| compound | space group | case | functional | remark | result |
|---|---|---|---|---|---|
| AlInGaPSb₂ | C222₁, No. 20 | (110) facet, 11.5 Å film | PBE0@PBE | - | conduction band minimum below the vacuum level 3.1 eV |
| SrIn2P2 | P63/mmc | (11-20) surface, 6.1 Å film | PBEsol | - | average nearest-neighbor distance 2.600 Å; film thickness (nucleus to nucleus) 4.269 Å; minimum nearest-neighbour distance 2.454 Å |
| In₂AlSb₃ | I4̄m2, No. 119 | (100) facet, 4.6 Å film | PBEsol+D3(BJ) | - | IP 4.7 eV |
| AgInS2 | R-3m | (11-20) surface, 3.8 Å film | PBE | - | IP 6.4 eV |
| HfSiC₂ | P6₃mc, No. 186 | neutral Hf monovacancy (VHf), 32-atom cell, from the pure elements | r²SCAN | doubtful: it includes the strain energy of another functional's geometry | formation energy E_f 8.0 eV |
| ordered Si₀.₃₇₅Ge₀.₆₂₅ | P4̄3m, No. 215 | neutral Ge monovacancy (VGe) (next to 4 Ge), 32-atom cell, Si-rich | MACE-MPA-0 (machine-learned potential) | - | formation energy E_f 2.1 eV |
| SnSi4C3Ge2 | P3m1 | neutral Sn-on-C antisite (site 2 of 3), 30-atom cell | LAK | - | N(E) within ~0.4 eV of EF 0.111 states/eV per atom |
| Ti₅CN₄ | C2/m, No. 12 | neutral Ti monovacancy (VTi) (next to 6 N), 30-atom cell | WC | - | N(E) within ~0.4 eV of EF 0.310 states/eV per atom |